| Formula | Symmetry | System | Theory | Remark | Result |
|---|---|---|---|---|---|
| BaAg12 | C2/m | - | HISS | doubtful | density of states within about 0.4 eV of the Fermi level 0.226 states/eV per atom |
| Nb5WCN5 | #8 | neutral niobium-site vacancy (VNb) (site 1 of 5), 36-atom cell | HSE06 hybrid DFT | - | density of states within about 0.4 eV of the Fermi level 0.165 states/eV per atom |
| VGa2O4 | #74 | - | r2SCAN+D3(BJ) | - | density of states within about 0.4 eV of the Fermi level 0.314 states/eV per atom; largest spin moment on one atom 2.224 μB |
| DyNi4Cd | #216 | - | HSE06 hybrid DFT | not the ground state | density of states within about 0.4 eV of the Fermi level 0.836 states/eV per atom; spin polarisation near the Fermi level -71.88 %; largest spin moment on one atom 4.562 μB |
| Sn2SiGe3 | Pmm2 | - | r2SCAN meta-GGA | - | density of states within about 0.4 eV of the Fermi level 0.067 states/eV per atom |
| ScPdCu | #63 | neutral palladium-site vacancy (VPd), 36-atom cell | r2SCAN meta-GGA | - | density of states within about 0.4 eV of the Fermi level 0.642 states/eV per atom |
| Cr2WPt | #40 | - | r2SCAN meta-GGA | - | density of states within about 0.4 eV of the Fermi level 0.816 states/eV per atom; spin polarisation near the Fermi level 6.69 %; largest spin moment on one atom 1.720 μB |
| BaSr2Pd | #63 | hafnium at the strontium position (HfSr), 1 in 12 | r2SCAN+SOC | - | density of states within about 0.4 eV of the Fermi level 0.864 states/eV per atom |
| AlB2-type molybdenum diboride | - | carbon at the boron position (CB), 1 in 16 | TPSS | - | density of states within about 0.4 eV of the Fermi level 0.464 states/eV per atom |
| BaMg2CuIn | #42 | - | SOGGA | doubtful: the cell's symmetry or starting geometry may have kept it from a lower structure | density of states within about 0.4 eV of the Fermi level 0.739 states/eV per atom |
| Sc2CoAs | #38 | zinc at the arsenic position (ZnAs), 1 in 6 | HSE06 hybrid DFT | - | density of states within about 0.4 eV of the Fermi level 0.369 states/eV per atom |
| CsCl-type CoSi | Pm-3m | Nb substituting for Co, 12.5% Nb | DFT (PBEsol) | - | density of states within about 0.4 eV of the Fermi level 0.748 states/eV per atom; spin polarisation near the Fermi level -11.67 % |
| Pt2Sn | #139 | - | DFT (PBEsol) | - | density of states within about 0.4 eV of the Fermi level 0.362 states/eV per atom |
| CaAg2Sn2 | #69 | - | r2SCAN meta-GGA | - | density of states within about 0.4 eV of the Fermi level 0.350 states/eV per atom |
| Hf2CrN3 | #71 | neutral boron interstitial (B_i), 30-atom cell | DFT (PBEsol) | - | density of states within about 0.4 eV of the Fermi level 0.332 states/eV per atom; spin polarisation near the Fermi level -13.70 %; net spin moment of the cell 8.073 μB; largest spin moment on one atom 2.240 μB |
| Ca6MgGa | #12 | lithium at the gallium position (LiGa), 1 in 4 | DFT (PBEsol) | - | density of states within about 0.4 eV of the Fermi level 0.946 states/eV per atom |